Calculated properties

crystal  space group  case  method  remark  result
In4Pt3  R-3m  Cd_In defect (7-fold site), substitution level 1/16  DFT-PBEsol  -  near-Fermi-level density of states (DOS, window half-width ≈ 0.4 eV) 0.408 states/eV per atom
Sc4ZnN3  P63/mmc  C substituting for N (site 2 of 2), 16.7% C  DFT-r2SCAN  -  near-Fermi-level density of states (DOS, window half-width ≈ 0.4 eV) 0.368 states/eV per atom
Ba8Bi5Se  I-4  neutral Vac_Bi defect (site 1 of 2), supercell of 28 atoms  r²SCAN+SOC  -  near-Fermi-level density of states (DOS, window half-width ≈ 0.4 eV) 0.127 states/eV per atom
Al2Mg3Pt3  P63/mcm  Sn_Al defect, substitution level 1/8  optB88-vdW  -  near-Fermi-level density of states (DOS, window half-width ≈ 0.4 eV) 0.332 states/eV per atom
ScSnY  P4/nmm  neutral Vac_Sc defect, supercell of 24 atoms  DFT-PBEsol  -  near-Fermi-level density of states (DOS, window half-width ≈ 0.4 eV) 1.164 states/eV per atom
GaInNb2Pd4  Pmmm  -  DFT-PBEsol  -  near-Fermi-level density of states (DOS, window half-width ≈ 0.4 eV) 0.649 states/eV per atom
CsCl-type iron monoaluminide  -  Cd_Al defect, substitution level 1/16  DFT-r2SCAN  doubtful: the cells may be in different spin or electronic states, so their differences needn't come from the stated change  near-Fermi-level density of states (DOS, window half-width ≈ 0.4 eV) 0.812 states/eV per atom; spin polarization near the Fermi level -33.84 %; net spin magnetisation per cell 10.44 μB; highest spin magnetic moment among all atomic sites 2.159 μB
AlGaPt2Sr  I-4m2  Ir_Pt defect, substitution level 1/10  DFT-PBEsol  -  near-Fermi-level density of states (DOS, window half-width ≈ 0.4 eV) 0.466 states/eV per atom